Simulation summary

Compound, Space group, Theory, Remark, Result
GaMnZn2, P4/mmm, r2SCAN, -, logarithmic derivative of the magnetic moment with respect to volume 0.96; bulk modulus 89.7 GPa
ordered Hf1.5Ti0.5Ru, P4/mmm, r2SCAN, -, volume 17.9 Å³/atom
Cs2As2O5, P1, r2SCAN, -, hole mass 4° off [110] 3.0 m_0; hole mass 20° off [1−10] 6.2 m_0; valence-band hole effective mass at an angle of 13° to the reciprocal axis c* 27 m_0
Te3V2, P-1, r2SCAN, -, number of electrons in occupied 3d states per V atom 3.8; centre of gravity of the occupied V 3d states with respect to the Fermi energy -1.51 eV; number of electrons in occupied 5s states per Te atom 1.8; centre of gravity of the occupied Te 5s states with respect to the Fermi energy -11.19 eV; number of electrons in occupied 5p states per Te atom 4.5; centre of gravity of the occupied Te 5p states with respect to the Fermi energy -2.83 eV
AuNiPd14, Amm2, r2SCAN, -, abs(m_spin) on Ni (SOC) 1.27 Bohr magnetons; abs(m_spin) on Pd (SOC) 0.35 Bohr magnetons; net spin magnetisation including spin-orbit coupling 5.86 μB per formula unit
BCo3LaSi, P6/mmm, r2SCAN, -, average net Bader charge per La atom 1.36 e; average net Bader charge per Co atom -0.28 e; average net Bader charge per Si atom -0.03 e; average net Bader charge per B atom -0.48 e
Ca3(BH4)3(BO3) (calcium borohydride borate), Cmc2_1, r2SCAN, -, elastic modulus c44 20.8 GPa; elastic modulus c55 23.2 GPa; elastic modulus c66 25.2 GPa
AuCs2F6K, Fm-3m, r2SCAN, -, volume 20.0 Å³/atom
Ba2Ga3Zn, Fmmm, r2SCAN, -, reflection dip wavelength λ_dip 520 nm; reflectivity at the dip wavelength 29 %
Mg2S4Zr, P4_122, HSE06, -, theoretical bandgap energy 2.40 eV
BaInLaS4, P2_1/m, r2SCAN+rVV10, -, average net Bader charge per Ba atom 1.53 e; average net Bader charge per La atom 1.94 e; average net Bader charge per In atom 1.24 e; average net Bader charge per S atom -1.18 e
TlNp2F8, C2/m, HSE06, -, theoretical bandgap energy 0.30 eV
Mo2O11P2, Pnma, r2SCAN, -, energy separation ΔE to the next valence band 0.00 eV
BaC2NiO6, R-3m, r2SCAN+U shifted to the HSE06 gap, -, long-wavelength limit of the optical refractive index n∞ 1.71; high-frequency dielectric constant ε∞ 2.93; optical constant n at 589 nm 1.73; Δn (long-wavelength limit) 0.190; optical birefringence at 589 nm 0.202; Abbe number Vd 55
CdCsSe2Tl, C2/m, r2SCAN+rVV10, -, electric field gradient Vzz at Cd -3.81 ×10²¹ V/m²; η of the EFG at Cd 0.97
LaPdZn11, C2/m, r2SCAN, -, volume 15.8 Å³/atom
Ag3Ga3Zn, P6_3/m, r2SCAN, -, real part of the dielectric function at 633 nm -32; imaginary permittivity ε″ at 633 nm 26
Zr2CoZn3, R-3m, r2SCAN, -, closest Zn–Zn contact distance 2.56 Å; shortest Co–Zn bond length 2.58 Å; shortest Zr–Co bond length 3.00 Å
V2Te2O9, P21/c, r2SCAN, -, number of electrons in occupied 3d states per V atom 2.9; V 3d-band center vs. VBM (occupied states) -3.41 eV; number of electrons in occupied 5s states per Te atom 1.4; Te 5s-band center vs. VBM (occupied states) -7.94 eV; number of electrons in occupied 5p states per Te atom 1.8; Te 5p-band center vs. VBM (occupied states) -4.30 eV
Fe3Pt, Pm-3n, r2SCAN, -, logarithmic derivative of the magnetic moment with respect to volume 0.43; bulk modulus 192 GPa
H4KLiN2, Pnma, r2SCAN+rVV10 shifted to the HSE06 gap, -, photon energy hν at the 1 per micron onset of direct absorption 4.51 eV; theoretical absorption onset relative to the band gap 0.37 eV; photon energy hν at the 10 per micron onset of direct absorption 6.36 eV; α_direct at λ = 589 nm 0.00 per μm; η_max of an ideal 0.5 μm thick solar cell (direct transitions only) 0.0 %
O13Se5Sm2, P2_1/c, r2SCAN+rVV10, 4f levels left out, theoretical minimum direct energy gap 4.12 eV
BaS3SrZn, Pnma, r2SCAN+rVV10, -, bandgap pressure coefficient αP -34.3 meV/GPa; theoretical change in band gap per unit volumetric strain 1.82 eV; theoretical dE_g^dir/d ln V 1.82 eV; bulk modulus 53.0 GPa
AcGaS4Sr, P2_1/m, r2SCAN+rVV10, -, electron m* at 7° relative to the c axis 0.51 m_0; electron effective mass along b 0.64 m_0; me* (7° from a*) 0.73 m_0